Computed values

At the r²SCAN+rVV10 level, CaNiBN (P4/nmm) shows a bulk modulus of 143 GPa. At the HSE06, as a correction to r²SCAN+rVV10 level, the (001) surface of Bi2Cr4O15 (C2) shows an ionisation energy by HSE06 of 9.54 eV and an electron affinity by HSE06 at the most stable face of 6.58 eV. According to r2SCAN, Hᵢ in Ni₃Pt₂ (P1̄) has a binding energy of one added H atom of -0.15 eV, a volume that one added H atom takes up of 1.4 Å³, a change of the cell's net moment with one H atom added of -0.68 μB and a net moment lost on adding one H atom of 0.68 μB. According to band alignment in G0W0 (on r²SCAN's bands), a (110) slab of zinc-blende boron phosphide (F4̄3m) (atoms: as cut) has an ionisation energy by G0W0 of 6.39 eV and an electron affinity by G0W0 of 4.25 eV. At the DD-RSH-CAM with spin-orbit coupling level, Li₄Sr₄Sb₃As (Pm) shows a calculated excess of the least direct gap over the band gap by DD-RSH-CAM of 0.00 eV. According to r2SCAN, K6Li4Ba5Mg5H30 (I-4) has a formation energy of -0.43 eV per atom. According to HSE06, vanadium monoxide (Pmmn) has a calculated least direct gap of 3.60 eV, a density of 5.64 g/cm³ and an energy above competing phases of -39 meV/atom. In the lab, VO (Fm-3m) shows a density of 5.6 g/cm³. According to HSE06 with spin-orbit coupling, Cu₂BeSiTe₄ (I4̄) has a calculated band gap of 1.16 eV. At the r2SCAN level, a (112) slab of TiBeSi (Pnma) shows a work function of 4.47 eV. According to r2SCAN, a (203̄) slab of SnTa₂O₆ (C2) has a surface energy of 0.35 J/m². At the the study of doping limits (r²SCAN, against HSE06's band edges) level, AlSi₂₉C₂₉N (P31m) shows a p-type doping limit above the valence-band top of 0.90 eV, a n-type doping limit below the conduction-band bottom of 1.02 eV and a lower doping limit of 0.90 eV. At the r²SCAN+rVV10 level, a (311) slab of Ti₂VW (Fm3̄m) shows a surface energy of 2.68 J/m².